DFT results

compound & symmetry & case & theory & remark & E$_b$ of interstitial F to the vacancy (no ZPE, E$_b$ > 0 for attraction) [eV] & E$_{bind}$(F_i–vacancy) incl. ZPE (attraction positive) [eV] \\
\hline
Ti$_2$AlN & #194 & F at a vacancy trap on the Al sublattice, F adjacent to 3 Ti & r²SCAN & not checked against measurements & 2.05 & 2.03 \\
TiTaN$_2$ & #141 & F at a vacancy trap on the Ta sublattice, nearest neighbours of F: 6 N, 2 Ta, 1 Ti, one Ti displaced from its lattice site to an Ta site & r²SCAN & not checked against measurements; the real crystal is probably full of vacancies, unlike this ideal one; the lone vacancy reconstructs, with one Ti atom moved from its own site to a site of Ta & 1.50 & 1.50 \\